compound & symmetry & system & theory & remark & site energy (0.4 Å from the fault's middle towards the anion face, in cubic stacking) [eV] & site energy (3.1 Å from the fault's middle towards the cation face, in cubic stacking) [eV] & site energy (4.0 Å from the fault's middle towards the anion face, in hexagonal stacking) [eV] & site energy (11.1 Å from the fault's middle towards the anion face, in hexagonal stacking) [eV] \\
\hline
CdSe & P63mc & Sb on Se's site at the I2 stacking fault on (0001), charge -1, relative to its site in the bulk on the polar fault's lower-energy side & r²SCAN (VASP) & not checked against measurements; uncertain by about 0.01 eV from the potential step across the fault & 0.004 & -0.007 & 0.036 & 0.052 \\